GGA-PBEsol gives Ag$_{2}$ZnSe$_{4}$ in I4$_{1}$/a, #88 (on the lattice of Ag2CdSe4) a density of states within about 0.4 eV of the Fermi energy of 0.379 states/eV per atom.

r²SCAN gives Ba$_{8}$PdPtP$_{2}$ in C2/m, #12 a density of states within about 0.4 eV of the Fermi energy of 0.665 states/eV per atom and a highest Γ-point phonon frequency of the simulation cell of 211.4 1/cm.

BLYP predicts that Zr$_{3}$Nb$_{2}$WN$_{6}$ in P3m1, #156 has a density of states within about 0.4 eV of the Fermi energy of 0.359 states/eV per atom.

r2SCAN+SOC predicts that Ba2Zn4Bi3P in C222 has a density of states within about 0.4 eV of the Fermi energy of 0.283 states/eV per atom.